compound, system, functional, remark, "isotropic hyperfine coupling constant A_iso of the 14N nucleus with the most spin density, charge state +4 [MHz]"
N-on-O substitutional defect near the amorphous HfO2/amorphous InGaZn4O7 heterointerface, "a-InGaZn4O7 side, 6.5 Å from interface 2, local coordination 1 Ga + 1 In + 2 Zn", HSE06, one site in one model; this method missed its lab check, 15.5
Al vacancy close to the SiO2/Al0.25Ga0.75N interface for the two polar orientations of Al0.25Ga0.75N, "0.6 Å into the Al0.25Ga0.75N from interface 1, the metal face, (0001), of Al0.25Ga0.75N against SiO2, at a site bonded to 3 N + 1 O", HSE06, one site in one model; the defect moves or rebonds away from this site; this method missed its lab check, 34.2